Computed values

- V₂SiO₄ in Pmma: r2SCAN meta-GGA calculated density 4.62 g/cm3, decomposition energy (negative if stable) 14 meV/atom, atomization energy per atom 6.21 eV/atom
- VZn₂O₄ in Imma: r2SCAN+U bulk modulus K 182 GPa
- In₃Hg₃Ag₁₀ in P-3m1, (0001) facet: RPBE (remark: relaxed again to a volume 9% larger than its try's) energy of sulfur adsorption with the revised Perdew–Burke–Ernzerhof (RPBE) functional 0.36 eV
- TiBe3 in P63/mmc: r2SCAN meta-GGA calculated density 3.01 g/cm3, decomposition energy (negative if stable) 106 meV/atom, atomization energy per atom 4.15 eV/atom, electronic density of states at the Fermi level N(EF) 0.47 per eV per atom [measured: TiBe3 (R-3m): density 3.008 g/cm³ (X-ray density)]
- Hf₃TiGe₇TcF₃₂ in P1: r2SCAN+rVV10 calculated Eg 2.0 eV
- LiBeAl3Si33C36 in Cm: r2SCAN meta-GGA E_f -0.2 eV/atom
- Yb₃SiO in Pnma, (011) facet: r2SCAN+rVV10 E_surf 1.4 J/m²
- Ti₆Hf₂N₈Te in Cmmm: r2SCAN meta-GGA net magnetic moment μ 0.0 μB/atom
- HfLaO₃F in Pc: r2SCAN meta-GGA bulk modulus K 125 GPa
- Ga₅Be₂P₅Se₂ in Imm2: HSE06 hybrid DFT net magnetic moment μ 0.0 μB/atom
- Zn₂BPN₄ in I-4: DD-r2SCANH with spin-orbit coupling excess of the smallest direct bandgap over the fundamental bandgap at the DD-r2SCANH level 0.36 eV
- AlGa₂F₇ in Cmcm: r2SCAN+rVV10 shear elastic modulus 22 GPa, Young modulus 60 GPa
- GeSe in Cc: optB86b-vdW E_f -0.2 eV/atom [measured: GeSe (Pnma): formation enthalpy -50.3 kJ/mol (298.15 K, fluorine combustion calorimetry)]
- LiTa5O13 in Pc: r2SCAN meta-GGA net magnetic moment μ 0.0 μB/atom
- TiIn₂O₅ in Pnma: HSE06 hybrid DFT volume per atom 12 Å3/atom
- double perovskite Sr2AlTaO6 in Fm-3m, neutral Ta vacancy: r2SCAN meta-GGA total magnetic moment change ΔM upon vacancy formation 3 μ_B
- Pd₇CdBrF₁₅ in P1: r2SCAN0 calculated Eg 3.9 eV
- SnSi9 in P21: r2SCAN+rVV10 calculated density 2.91 g/cm3, decomposition energy (negative if stable) 52 meV/atom, atomization energy per atom 4.63 eV/atom
- rhombohedral graphite (C) in R-3m: r2SCAN+D4 shear elastic modulus 115 GPa, Young modulus 278 GPa [measured: C (diamond, Fd-3m): shear modulus 535.7 GPa, Young's modulus 1143 GPa (polycrystal, 300 K, CVD diamond)]
- SnCo₄Sc₃ in R-3m: DFT (PBEsol) (remark: the magnetic order is undecided) net magnetic moment μ 0.1 μB/atom
- Pt₂TaS₄ in C2/m, (11-1) facet: r2SCAN+rVV10 (remark: perhaps lowered by a distortion) E_surf 0.2 J/m²
- Hg₂Rh₄Mg₅ in P4/mmm, (001) facet: RPBE (remark: relaxed again to a c axis 8% longer than its try's) energy of chlorine adsorption with the revised Perdew–Burke–Ernzerhof (RPBE) functional -0.03 eV
- Hf₄U₃P₈ in R-3m, (01-12) facet: r2SCAN meta-GGA E_surf 0.9 J/m²
- In₄CsAs₃Se₂ in P4₂/mmc: G₀W₀@r2SCAN (with r2SCAN's spin-orbit coupling added) calculated lowest direct energy gap at the G0W0 level including spin–orbit interaction 1.03 eV, calculated offset of the smallest direct gap above the band gap in G0W0 with SOC 0.00 eV